{"compound": "tetragonal Ti₅Rh₃", "space_group": "P4/mmm, no. 123", "method": "r2SCAN", "nearest neighbours (Ti–Rh) [Å]": 2.64}
{"compound": "triclinic C₂₈H₂₈N₂NiO₂S₄", "space_group": "P1̄, no. 2", "method": "r2SCAN+rVV10", "hole mass (at 3° from a) [m_e]": 15}
{"compound": "tetragonal LaMg₂PtSi", "space_group": "I4mm, no. 107", "method": "r2SCAN", "absorption of a small sphere in water (400 to 700 nm) [μm²/μm³]": 18, "absorption of a small sphere in water (700 to 1350 nm) [μm²/μm³]": 4.6}
{"compound": "monoclinic Mg₂ScPaN₄", "space_group": "P2/m, no. 10", "method": "r2SCAN", "distance to the next valence band [eV]": 0.09}